First-principles data

V_O–F complex near the a-HfO2/a-Al2O3 interface, d_int = 0.9 Å (in a-Al2O3, from interface #1) / r2SCAN meta-GGA (remark: one site in one model; a lower structure may be missing; not checked against measurements) / binding energy (positive if bound) relative to interstitial F 5.5 Å into the amorphous Al2O3 (Fermi level at the VBM of amorphous HfO2) 2.78 eV / binding energy (positive if bound) relative to interstitial F 5.5 Å into the amorphous Al2O3 (Fermi level at mid-gap of amorphous HfO2) 2.78 eV